Computed values

## 2H-WS2, V_W^0, 24-atom cell, W-rich
optB88-vdW results
remark: doubtful: it includes the strain energy of another functional's geometry
defect formation energy: 6.0 eV

## NbSe2, nanosheet
r²SCAN results
remark: doubtful
mean density of states in a window of roughly ±0.4 eV centred on EF: 0.689 states/eV per atom

## CoCuAl2 in P4/mmm, neutral Cu-on-Co antisite, 32-atom cell
r²SCAN results
mean density of states in a window of roughly ±0.4 eV centred on EF: 0.287 states/eV per atom
spin polarisation in the vicinity of the Fermi level: -14.51 %
maximum local spin moment: 0.847 μB

## Ti2N2ClBr in R3m, no. 160
revPBE results
electron effective mass m*: 1.35 m_0